Computed values

ZrMn6GaGe5 in P-6m2, (0001) surface | DFT (r2SCAN) | surface energy 1.55 J/m2
monoclinic CoZr₂Ge₂ in C2/m, (31-1) facet | DFT (r2SCAN) | surface energy 1.74 J/m2
monoclinic RuThSi₂ in P2₁/m, (111) facet | DFT (r2SCAN) | surface energy 1.49 J/m2
orthorhombic WRb₂S₄ in Pnma, (111) facet | r2SCAN+rVV10 | surface energy 0.27 J/m2
MnSn2 in I4/mcm, (111) surface | DFT (r2SCAN) | surface energy 0.82 J/m2
RbLiCd3S4 in Cm, (010) surface | DFT (r2SCAN) | surface energy 0.49 J/m2
cubic Ta₄Ba₃O₁₂ in Im-3m, (100) facet | DFT (r2SCAN) | surface energy 1.15 J/m2
orthorhombic Rh₃Mg₂Si in Cmmm, (132) facet | DFT (r2SCAN) | surface energy 1.83 J/m2
orthorhombic Ga₆Fe₆Sc in Immm, (010) facet | DFT (r2SCAN) | surface energy 1.66 J/m2
orthorhombic CoFeB in Fmmm, (130) facet | DFT (r2SCAN) | surface energy 2.71 J/m2
cubic pyrochlore Sc₂Ge₂O₇, (100) facet | DFT (r2SCAN) (remark: perhaps lowered by a distortion) | surface energy 2.08 J/m2
tetragonal Ga₃Mn in P4₂/mnm, (101) facet | DFT (r2SCAN) | surface energy 1.04 J/m2
tetragonal CdCaTe₂ in I-42d, (102) facet | r2SCAN+rVV10 | surface energy 0.41 J/m2
Sr4Al6O12S in I-43m, (110) surface | DFT (r2SCAN) (remark: may be polar) | surface energy 1.35 J/m2
tetragonal Al₂BeSiN₄ in I-42m, (102) facet | DFT (r2SCAN) | surface energy 2.59 J/m2
cubic BiCs₃ in Fm-3m, (111) facet | DFT (r2SCAN) | surface energy 0.15 J/m2
hexagonal ZnZr₂C in P6₃/mmc, (0001) facet | DFT (r2SCAN) | surface energy 1.37 J/m2
tetragonal Bi₂RhCa in P4/nmm, (101) facet | DFT (r2SCAN) | surface energy 0.49 J/m2
rhombohedral Bi₂Ba₃O₈ in R-3m, (01-15) facet | DFT (r2SCAN) (remark: perhaps lowered by a distortion) | surface energy 0.52 J/m2
rhombohedral CrFeO₃ in R3c, (0001) facet | DFT (r2SCAN) (remark: may be polar) | surface energy 1.63 J/m2
rhombohedral Cd₄HgS₅ in R3m, (11-26) facet | r2SCAN+rVV10 (remark: perhaps lowered by a distortion) | surface energy 0.70 J/m2
trigonal Au₃PSe₄ in P-3m1, (0001) facet | DFT (r2SCAN) | surface energy 0.02 J/m2
tetragonal Zr₄YN₄ in I4/m, (110) facet | DFT (r2SCAN) | surface energy 1.91 J/m2
galena (PbS) in Fm-3m, (100) facet | r2SCAN+rVV10 | surface energy 0.39 J/m2
NbRh4Pt4 in I4/mmm, (301) surface | DFT (r2SCAN) | surface energy 2.14 J/m2
tetragonal Mo₃Sr₄O₁₀ in I4/mmm, (001) facet | DFT (r2SCAN) | surface energy 0.85 J/m2
hexagonal VNdGe₃ in P6₃/mmc, (11-20) facet | DFT (r2SCAN) | surface energy 1.23 J/m2
ZnIn2SnP4 in I-42m, (211) surface | DFT (r2SCAN) | surface energy 0.83 J/m2
orthorhombic Ni₄ThDy in Pmmm, (111) facet | DFT (r2SCAN) | surface energy 1.34 J/m2
orthorhombic MgGeN₂ in Pna2₁, (100) facet | DFT (r2SCAN) | surface energy 1.84 J/m2
monoclinic Sc₂BaF₈ in C2, (100) facet | DFT (r2SCAN) | surface energy 0.64 J/m2
tetragonal TiZrPb₂O₆ in P4mm, (211) facet | DFT (r2SCAN) | surface energy 0.96 J/m2